Simulation summary

crystal, system, theory, remark, bonded O–H distance [Å], bonded O–Si distance [Å], O–Hf bond length to the adsorbate [Å]
"SiO2(101) (α-cristobalite, single SiOH: 4.9 nm⁻²)", "surface O atom (bonded to H and Si, and to Hf of the adsorbate; level with the adsorbate-free surface's top heavy atom) beside the adsorbed product of the step O-HfCl3* + MeOH → O-HfCl2(OMe)* + HCl (earlier: HfCl4 binds at O-H and loses Cl as HCl), coverage 0.61 per nm²", r2SCAN+rVV10, the product may have lower forms, 0.97, 1.67, 2.38